r2SCAN gives a neutral vacancy on the O sublattice in a sheet of Ca1 Cl2 O4 (28-atom cell, chemical potentials of the pure elements) a formation energy of 0.27 eV. r²SCAN+SOC predicts that the (010) surface of Zr2Ti3Si4 in P21/c (10.2 Å film) (remark: doubtful: it includes the strain energy of another functional's geometry) has a surface energy of 2.48 J/m2. PBEsol gives the (11-20) surface of BaIrAlO6 in P312 (10.1 Å film) (remark: doubtful: the gap is so narrow that the bands may be crossed or inverted) a calculated band gap of 0.04 eV. HSE06 predicts that the Al2 Ni1 Ta1 (110) surface in P4/mmm, #123 (4.0 Å thick film) (remark: doubtful: it includes the strain energy of another functional's geometry) has a surface energy of 1.96 J/m2.